Computed values

crystal, symmetry, case, method, remark, result
indium(III) phosphide (InP), F-43m, "Mn substituting for In at the P core of the full 60° dislocation, Burgers vector 1/2⟨110⟩, line along ⟨110⟩, glide plane (111), core structure: glide set, with a 5/7 ring and a single period, one defect per 16.7 Å of line", r²SCAN, not checked against measurements, (0/-1) transition level above the bulk valence band maximum for the defect in bulk material 0.17 eV
silicon carbide (SiC), P63mc, "Nb_Si at a 90° Si-core Shockley partial on the (0001) basal plane, 4H polytype, Burgers vector 1/3⟨1-100⟩, line along ⟨11-20⟩, glide plane (0001), core structure: glide set, with the double-period reconstruction, one defect per 12.3 Å of line", r²SCAN, not checked against measurements, core-site defect level (+1/0) above bulk Ev 1.30 eV; core-site defect level (0/-1) above bulk Ev 2.26 eV; (+1/0) transition level above the bulk valence band maximum for the defect in bulk material 1.78 eV; (0/-1) transition level above the bulk valence band maximum for the defect in bulk material 2.43 eV
silicon (Si), Fd-3m, "undissociated screw dislocation with interstitial Au at its core,, Burgers vector 1/2⟨110⟩, line along ⟨110⟩, core structure: glide set, reconstructed with a double period, one defect per 15.4 Å of line", r²SCAN, not checked against measurements, core-site defect level (+1/0) above bulk Ev 0.41 eV; core-site defect level (0/-1) above bulk Ev 0.53 eV; (+1/0) transition level above the bulk valence band maximum for the defect in bulk material 0.68 eV; (0/-1) transition level above the bulk valence band maximum for the defect in bulk material 0.70 eV
aluminum arsenide (AlAs), F-43m, "Fe substituting for Al at the As core of a 90° Shockley partial, Burgers vector 1/6⟨112⟩, line along ⟨110⟩, glide plane (111), core structure: glide set, with the double-period reconstruction, one defect per 16.1 Å of line", r²SCAN, not checked against measurements, (0/-1) transition level above the bulk valence band maximum for the defect in bulk material 0.98 eV
gallium(III) phosphide (GaP), F-43m, "H interstitial at the P-core 30° Shockley partial dislocation, Burgers vector 1/6⟨112⟩, line along ⟨110⟩, glide plane (111), core structure: glide set, with its core atoms paired along the line, one defect per 15.4 Å of line", HSE06 on r²SCAN geometries, "not checked against measurements; includes the potential of a charged line, which depends on the cell", core-site defect level (+1/-1) above bulk Ev 0.40 eV
gallium(III) arsenide (GaAs), F-43m, "Au substituting for Ga at the Ga-core Lomer edge dislocation, Burgers vector 1/2⟨110⟩, line along ⟨110⟩, glide plane (001), core structure: 5/7 ring, one defect per 16.0 Å of line", HSE06 on r²SCAN geometries, "not checked against measurements; includes the potential of a charged line, which depends on the cell; the crystal between the cell's cores is strongly sheared", core-site defect level (+2/+1) above bulk Ev 0.37 eV; core-site defect level (+1/-1) above bulk Ev 0.59 eV